Computed values

monoclinic HfO2 (P21/c), interstitial Mo, charge +1, spin 1/2, about C1 symmetry, nucleus: Hf with 7 O at 2.04 to 2.26 Å, 4.93 Å from the atom with the most spin / HSE (remark: hardly checked against measurements for such a metal; the isotropic part lacks core polarization) / principal ¹⁷⁷Hf hyperfine value (smallest in size) 13.4 MHz / principal ¹⁷⁷Hf hyperfine value (middle in size) 13.5 MHz / principal ¹⁷⁷Hf hyperfine value (largest in size) 16.1 MHz
HfZrO4 (Pc), F on O's site, polar orthorhombic phase, Hf and Zr in alternate (001) planes, charge 0, spin 1/2, on the O site with 1 Hf and 2 Zr at a mean 2.11 Å, about C1 symmetry, nucleus: Hf with 7 O at 2.06 to 2.23 Å, 3.38 Å from the atom with the most spin / HSE (remark: hardly checked against measurements for such a metal; the isotropic part lacks core polarization) / principal ¹⁷⁷Hf hyperfine value (smallest in size) 25.6 MHz / principal ¹⁷⁷Hf hyperfine value (middle in size) 27.8 MHz / principal ¹⁷⁷Hf hyperfine value (largest in size) 28.3 MHz
HfSiO4 (I41/amd), vacancy of O next to interstitial H, charge 0, spin 1/2, about Cs symmetry, nucleus: Hf with 7 O at 2.10 to 2.31 Å and 1 H at 2.33 Å, 3.66 Å from the atom with the most spin / HSE (remark: hardly checked against measurements for such a metal; this charge is never the stable one; the orbital term is left out, and may be large; the isotropic part lacks core polarization) / principal ¹⁷⁷Hf hyperfine value (smallest in size) 64.3 MHz / principal ¹⁷⁷Hf hyperfine value (middle in size) 79.2 MHz / principal ¹⁷⁷Hf hyperfine value (largest in size) 98.5 MHz